1. InI in Cmcm, (001) surface, film 9.4 angstroms in thickness: HSE06 calculated minimum direct band gap 2.162 eV
2. Ga2AlPAs2 in P3m1, (11-20) surface, film 7.9 angstroms in thickness: SCAN calculated minimum direct band gap 1.710 eV
3. beta-Ge3N4 in P63/m: PBE0@PBE calculated minimum direct band gap 4.370 eV
4. MgO in Fm-3m, (110) surface, 9.0 Å film: r2SCAN+rVV10 calculated minimum direct band gap 2.513 eV [experiment: bulk MgO (Fm-3m): band gap 7.8 eV (direct)]
5. PbMgSSe in R3m: HSE06@PBE calculated minimum direct band gap 1.643 eV
6. ordered GeSe0.5Te0.5 in Pmc21, 2D slab, 3 layers thick: HSE06@PBE (remark: doubtful: the cells may differ in a second way, such as a distortion that only some of them made, so their differences needn't come from the stated change) calculated minimum direct band gap 0.627 eV
7. ordered MoSe1.75S0.25 in R3m: LDA calculated minimum direct band gap 1.407 eV
8. ordered Hf0.5Ti0.5O2 in C2/m, (001) surface, film 19.6 angstroms in thickness: GGA-PBE calculated minimum direct band gap 3.225 eV
9. Cs2NaScF6 in Fm-3m: GGA-PBE calculated minimum direct band gap 7.176 eV
10. 2H-AlP: HSE06@PBE calculated minimum direct band gap 3.213 eV [experiment: AlP (F-43m): smallest direct gap 3.62 eV]
11. PbSb2O6 in P-31m, (11-20) surface, 8.1 Å film: HSE06@PBE calculated minimum direct band gap 3.499 eV
12. ordered InBr0.5I0.5 in Amm2, 2D slab, 3 layers thick: LDA (VWN) calculated minimum direct band gap 1.396 eV